DFT results

* amorphous indium gallium zinc oxide with an atomic ratio of In:Ga:Zn = 1:4:1, O atom (neighbours Ga at 1.85 Å (which has 5 O), Ga at 2.00 Å (6 O), In at 2.13 Å (6 O); 2.84 Å from the defect) at interstitial H (charge -1; as H on metal; nearest metals Ga at 1.5 Å, Ga at 2.6 Å, Ga at 2.6 Å, In at 2.9 Å and Zn at 3.2 Å): DFT-r2SCAN (remark: such values missed their lab check; a learned potential made the glass; usually not the lowest form at this charge; includes a lasting rearrangement of the glass) C_Q (e²qQ/h) of ¹⁷O 4.48 MHz, ηQ 0.88
* amorphous In-Ga oxide (In:Ga = 3:1), O atom (bonded to 3 In and 1 Ga at 1.97 to 2.32 Å), defect-free, quenched sample 6: r2SCAN with semicore states (remark: such values missed their lab check; a learned potential made the glass) C_Q (e²qQ/h) of ¹⁷O 2.40 MHz
* amorphous In-Ga oxide (In:Ga = 1:1), O atom (bonded to 2 In and 1 Ga at 1.82 to 2.23 Å), defect-free, quenched sample 7: LAK on r2SCAN geometries (remark: such values missed their lab check; a learned potential made the glass; the sign means little, as η is near 1) C_Q (e²qQ/h) of ¹⁷O -4.94 MHz
* amorphous indium gallium zinc oxide with an atomic ratio of In:Ga:Zn = 2:3:1, O atom (bonded to 1 In, 1 Ga and 2 Zn; 3.93 Å from the defect) at interstitial H (charge -1; as H on metal; nearest metals In at 1.9 Å, In at 2.0 Å, Ga at 3.0 Å, Ga at 3.2 Å and In at 3.4 Å): DFT-r2SCAN (remark: such values missed their lab check; a learned potential made the glass; the structure isn't a minimum in HSE06; usually not the lowest form at this charge) C_Q (e²qQ/h) of ¹⁷O -3.10 MHz, ηQ 0.49
* amorphous In-Ga-Zn oxide (In:Ga:Zn = 5:1:3), O atom (bonded to 1 In and 3 Zn; to 2 In and 2 Zn without the defect; 3.30 Å from the defect) at an O vacancy with one H 2.5 Å away (charge -1; as H on metal; the missing O was bonded to 2 In, 1 Ga and 1 Zn; the metals nearest to the vacant site are In at 1.8 Å, In at 1.9 Å, In at 2.7 Å, In at 3.3 Å and Ga at 3.6 Å): HSE06 on r2SCAN geometries (remark: such values missed their lab check; a learned potential made the glass; it may ionize in a larger cell; metals trap two of the electrons, and in HSE06 such forms are almost never as stable as charge +1) C_Q (e²qQ/h) of ¹⁷O -2.22 MHz
* amorphous Ga-Zn oxide (Ga:Zn = 5:1), O atom (bonded to 3 Ga; 3.76 Å from the defect) at interstitial H (charge -1; as a hydroxyl; nearest metals Ga at 2.4 Å, Ga at 2.6 Å, Zn at 2.7 Å, Ga at 3.0 Å and Ga at 3.2 Å): HSE06 on r2SCAN geometries (remark: such values missed their lab check; a learned potential made the glass; metals trap two of the electrons; includes a lasting rearrangement of the glass) C_Q (e²qQ/h) of ¹⁷O -5.44 MHz
* a-GaZnO (Ga:Zn = 2:1), O atom (bonded to 2 Ga and 1 Zn; 3.37 Å from the defect) at interstitial H (charge -1; as a hydroxyl; nearest metals Ga at 2.5 Å, Zn at 2.6 Å, Ga at 2.7 Å, Zn at 2.7 Å and Zn at 2.9 Å): HSE06 on r2SCAN geometries (remark: such values missed their lab check; a learned potential made the glass; metals trap two of the electrons; includes a lasting rearrangement of the glass) C_Q (e²qQ/h) of ¹⁷O 4.46 MHz
* a-InGaO (In:Ga = 1:5), O atom (bonded to 1 In and 2 Ga; 3.33 Å from the defect) at an O vacancy holding one H (charge +1; as H on metal; the missing O was bonded to 1 In and 2 Ga; nearest metals Ga at 1.7 Å, In at 2.2 Å, Ga at 2.8 Å, Ga at 3.0 Å and Ga at 3.3 Å): LAK on r2SCAN geometries (remark: such values missed their lab check; a learned potential made the glass; includes a lasting rearrangement of the glass) C_Q (e²qQ/h) of ¹⁷O 5.69 MHz